Calculated properties

K2GaAlSn4 (P2_1, monoclinic) by r²SCAN -> net spin moment 0.00 μB/atom